| Compound | Space group | System | Functional | Calculated E_gap [eV] | measured |
|---|---|---|---|---|---|
| Mn | R-3m, #166 | at a pressure of 15 GPa | r²SCAN | 0.00 | Mn (phase not stated) at ambient pressure: band gap = 0 eV (a metal, no gap) |
| K3VO4 | I-42m, #121 | - | r²SCAN | 4.18 | - |
| Au3NbSe3Te | R3m, #160 | - | HISS | 1.68 | - |
| La2CCl2 | P-3m1, #164 | lattice fixed to that of Gd2CCl2 | HISS | 1.03 | - |